According to HSE06, the (100) surface of YAuCuSi2 in I-4m2 (8.1 Å film) (remark: doubtful: it includes the strain energy of another functional's geometry) has a surface energy of 1.56 J/m2. At the HSE12+SOC level, the (100) surface of Zn5Se2Te3 in Imm2 (4.2 Å film) (remark: doubtful: it includes the strain energy of another functional's geometry) shows a surface energy of 0.23 J/m2.